r²SCAN+U predicts that Fe3K2O4 [Ibam, #72] has a calculated density of 3.87 g/cm3 and an E_hull (compound itself excluded from the hull) of 148 meV per atom.